Computed values

Task: estimate the ωB97X-D3(BJ) result for the transition state of the gas-phase oxidative addition Ru(chd)(CO)2 + PH3 → RuH(PH2)(chd)(CO)2 (singlet path, step 2 of 2; chd: 1,3-cyclohexadiene).
Answer: P–H distance (bond broken in the reaction) 2.05 angstrom, Mayer bond order of the P–H bond broken in the reaction 0.24, d(Ru–P) for the bond formed by the reaction 2.45 angstrom, Mayer bond index of the Ru-P bond that the reaction creates 0.80, d(Ru–H) for the bond formed by the reaction 1.61 angstrom and Mayer bond index of the Ru-H bond that the reaction creates 0.64